Task: estimate the DD-r²SCANH with spin-orbit coupling result for Cs2HfO3 in Cmcm, no. 63.
Answer: difference between the lowest direct and fundamental band gaps (E_dir − Eg) in DD-r2SCANH 0.01 eV

Q: What does DD-r²SCANH with spin-orbit coupling give for Ca2Ge7O16 in P-4b2, no. 117?
A: The difference between the lowest direct and fundamental band gaps (E_dir − Eg) in DD-r2SCANH is 0.02 eV.

Q: What does DD-r²SCANH with spin-orbit coupling give for Cd5OS4 in I-4m2, no. 119?
A: The difference between the lowest direct and fundamental band gaps (E_dir − Eg) in DD-r2SCANH is 0.00 eV.

Q: What does DD-r²SCANH with spin-orbit coupling give for AgAsO3 in R-3, no. 148?
A: The difference between the lowest direct and fundamental band gaps (E_dir − Eg) in DD-r2SCANH is 0.00 eV.

Q: What does DD-r²SCANH with spin-orbit coupling give for CaGe2O5 in P-1?
A: The difference between the lowest direct and fundamental band gaps (E_dir − Eg) in DD-r2SCANH is 0.03 eV.

Task: estimate the DD-r²SCANH with spin-orbit coupling result for CuGa5Se8 in C2, no. 5.
Answer: difference between the lowest direct and fundamental band gaps (E_dir − Eg) in DD-r2SCANH 0.00 eV

Q: What does DD-r²SCANH with spin-orbit coupling give for ScSb3Te6 in R-3m, no. 166?
A: The difference between the lowest direct and fundamental band gaps (E_dir − Eg) in DD-r2SCANH is 0.08 eV.

Task: estimate the DD-r²SCANH with spin-orbit coupling result for In3AsO7 in P21/m, no. 11.
Answer: difference between the lowest direct and fundamental band gaps (E_dir − Eg) in DD-r2SCANH 0.26 eV

Q: What does DD-r²SCANH with spin-orbit coupling give for Ra3SiO5 in I4/mcm, no. 140?
A: The difference between the lowest direct and fundamental band gaps (E_dir − Eg) in DD-r2SCANH is 0.00 eV.

Q: What does DD-r²SCANH with spin-orbit coupling give for Ca2HgZnSe4 in I-42m?
A: The difference between the lowest direct and fundamental band gaps (E_dir − Eg) in DD-r2SCANH is 0.10 eV.

Q: What does DD-r²SCANH with spin-orbit coupling give for Be2Sn2AsP3 in C2, no. 5?
A: The difference between the lowest direct and fundamental band gaps (E_dir − Eg) in DD-r2SCANH is 0.17 eV.

Task: estimate the DD-r²SCANH with spin-orbit coupling result for chalcopyrite MgSnP2.
Answer: difference between the lowest direct and fundamental band gaps (E_dir − Eg) in DD-r2SCANH 0.00 eV

Task: estimate the DD-r²SCANH with spin-orbit coupling result for HfSnO4 in Cmmm.
Answer: difference between the lowest direct and fundamental band gaps (E_dir − Eg) in DD-r2SCANH 0.00 eV

Q: What does DD-r²SCANH with spin-orbit coupling give for Ba2CdSe3 in Pnma, no. 62?
A: The difference between the lowest direct and fundamental band gaps (E_dir − Eg) in DD-r2SCANH is 0.00 eV.

Task: estimate the DD-r²SCANH with spin-orbit coupling result for aluminum arsenate in I-4, no. 82.
Answer: difference between the lowest direct and fundamental band gaps (E_dir − Eg) in DD-r2SCANH 0.00 eV

Q: What does DD-r²SCANH with spin-orbit coupling give for MgSb4O8 in P1, no. 1?
A: The difference between the lowest direct and fundamental band gaps (E_dir − Eg) in DD-r2SCANH is 0.17 eV.

Q: What does DD-r²SCANH give for Ca3Si8P14 in P21/c, no. 14?
A: The difference between the lowest direct and fundamental band gaps (E_dir − Eg) in DD-r2SCANH is 0.42 eV.

Q: What does DD-r²SCANH with spin-orbit coupling give for CuMg2GaS4 in I-4, no. 82?
A: The difference between the lowest direct and fundamental band gaps (E_dir − Eg) in DD-r2SCANH is 0.00 eV.

Q: What does DD-r²SCANH with spin-orbit coupling give for BaAg2O2 in I41/amd, no. 141?
A: The difference between the lowest direct and fundamental band gaps (E_dir − Eg) in DD-r2SCANH is 0.00 eV.

Q: What does DD-r²SCANH with spin-orbit coupling give for fergusonite lutetium niobate?
A: The difference between the lowest direct and fundamental band gaps (E_dir − Eg) in DD-r2SCANH is 0.10 eV.

Task: estimate the DD-r²SCANH with spin-orbit coupling result for Rb2GeTeO6 in R3, no. 146.
Answer: difference between the lowest direct and fundamental band gaps (E_dir − Eg) in DD-r2SCANH 0.18 eV

Task: estimate the DD-r²SCANH with spin-orbit coupling result for AgIn(SeO4)2 in C2/m, no. 12.
Answer: difference between the lowest direct and fundamental band gaps (E_dir − Eg) in DD-r2SCANH 0.17 eV

Task: estimate the DD-r²SCANH with spin-orbit coupling result for CdSn3Nb2O9 in Cm.
Answer: difference between the lowest direct and fundamental band gaps (E_dir − Eg) in DD-r2SCANH 0.27 eV